Q: What does HSE06 on r2SCAN geometries give for an In atom (neighbours O at 2.08, 2.12, 2.13, 2.15 and 2.25 Å; nearest metal Zn at 2.95 Å; 6.61 Å from the defect) at an O vacancy holding one H (charge 0; as H on metal; the missing O was bonded to 1 In, 1 Ga and 1 Zn; nearest metals Zn at 1.8 Å, In at 2.4 Å, Ga at 2.8 Å, In at 3.2 Å and Zn at 3.4 Å) in low-density amorphous InGaZnO4 (5.53 g/cm³) (remark: not checked against measurements; a learned potential made the glass; it may ionize in a larger cell; this method's Ga and In couplings were 30 to 70% too small in two measured radicals; the isotropic part lacks core polarization; this form is never the stable one in HSE06)?
A: The isotropic ¹¹⁵In HFCC is 36.6 MHz, the smallest-magnitude principal value of the ¹¹⁵In hyperfine tensor is 36.4 MHz, the ¹¹⁵In hyperfine coupling tensor principal component (intermediate in magnitude) is 36.5 MHz and the A_max(¹¹⁵In) (hyperfine principal value of largest magnitude) is 37.0 MHz.